DFT results

| Crystal | Symmetry | System | Functional | Remark | E_form [eV] |
|---|---|---|---|---|---|
| tetragonal PdAu₉Ag₂ | P4/mmm | neutral vacancy on the Ag sublattice, 24-atom cell, from the pure elements | PET-OMat-S (machine-learned potential) | - | 0.6 |
| hexagonal Ti₂MoC₂Si | P-6m2 | neutral Ti-on-Si antisite defect (next to 6 Mo), 48-atom cell, from the pure elements | MACE-MPA-0 (machine-learned potential) | - | 0.3 |
| monoclinic InGa₃Al₄As₈ | Pm | neutral As-on-Ga antisite defect (site 1 of 3), 32-atom cell, from the pure elements | r2SCAN+SOC | doubtful: it includes the strain energy of another functional's geometry | 2.2 |
| rhombohedral Ba₂Pd₆SiP | R-3m | neutral Si-on-Pd antisite defect, 30-atom cell, from the pure elements | r2SCAN+SOC | doubtful: it includes the strain energy of another functional's geometry | 1.0 |
| orthorhombic NaAlP₂S₆ | Fdd2 | neutral vacancy on the S sublattice (site 2 of 3), 40-atom cell, from the pure elements | DFT-LDA | doubtful: it includes the strain energy of another functional's geometry | 1.8 |
| TiSn3S6Se2 | P-3m1 | neutral S interstitial, 36-atom cell, from the pure elements | rVV10 | - | 1.2 |
| Pd4Ag2Cu3 | C2/m | neutral H interstitial, 36-atom cell, from the pure elements | r2SCAN meta-GGA | - | -0.1 |
| tetragonal Hf₂TiPt₉ | P4/mmm | neutral Pt-on-Hf antisite defect, 48-atom cell, from the pure elements | optPBE-vdW | doubtful: it includes the strain energy of another functional's geometry | 3.8 |